Crystal & Space group & Case & experimental value & Functional & Remark & Result \\
\hline
MnFe$_{3}$ & R$\bar{3}$m & - & - & PET-OMat-S (machine-learned potential) & without LO-TO splitting & highest zone-center phonon frequency 238 cm⁻¹ \\
wurtzite zinc monoxide (10$\bar{1}$0) & P6$_{3}$mc & 8.5 Å film & - & r2SCAN meta-GGA & - & surface energy 1.1 J/m² \\
NiAl$_{2}$ (001) & Immm & 8.0 Å film & - & r2SCAN meta-GGA & doubtful: it includes the strain energy of another functional's geometry & surface energy 1.8 J/m² \\
B1 sodium bromide (001) & - & 5.9 Å film & surface energy 0.178 J/m² ((001) face, extrapolated to 0 K, cleavage or contact angle) & PBE+D3 & doubtful: it includes the strain energy of another functional's geometry & surface energy 0.3 J/m² \\